Calculated properties

Formula	Space group	Functional	Result
LaIrGe	P4/nmm	HSE06 hybrid DFT	Hill-averaged shear modulus GH 51.38 GPa; Young's modulus (Voigt–Reuss–Hill average) 123.2 GPa; stiffness matrix element C11 194.8 GPa; stiffness matrix element C12 69.39 GPa; stiffness matrix element C13 32.33 GPa; stiffness matrix element C33 63.62 GPa
DySBr	Pmmn	r2SCAN-L	magnetic moment 1.67 μB per atom
Ni2Cu3Al3	P-62m	revTPSS	heat of formation -0.34 eV per atom
Ti2Mo2C3	C2/m	DFT (PBEsol)	bulk modulus 245 GPa